At the PET-OMAD-S (machine-learned potential) level, Ga$_3$ScO$_6$ [Cm] shows a V/N of 11 A^3/atom.